Task: estimate the GGA-PBEsol result for VTaC₂ [C2/m].
Answer: compression modulus 324 GPa

Q: What does r2SCAN+SOC give for a substitutional W impurity at the Bi site (W_Bi) in Ag₂SnBiTe₄ [P2/m] (1 in 4) (remark: doubtful: a missing or small moment may come from starting with too little spin, or none)?
A: The D(E) averaged from about 0.4 eV below to about 0.4 eV above E_F is 0.327 states/eV per atom.

Task: estimate the GGA-PBEsol result for CoPSe [Pbca].
Answer: compression modulus 154 GPa

Task: estimate the LDA result for a neutral W-on-Ta antisite defect (W_Ta) (site 2 of 3) in Ta₂NbW₃ [Cmmm] (36-atom cell, from the pure elements) (remark: doubtful: it includes the strain energy of another functional's geometry).
Answer: formation enthalpy 0.06 eV